Calculated properties

When an O vacancy in amorphous In-Ga-Zn oxide (In:Ga:Zn = 1:2:1) (Fermi level at the conduction band minimum, against ½O2) is calculated with HSE06 (relaxed in HSE06) (remark: a learned potential made the glass; not checked against measurements), the standard deviation over samples of the formation energy at the most stable site (charge +2) is 0.28 eV and the standard deviation over samples of the formation energy at the most stable site (charge 0) is 0.18 eV.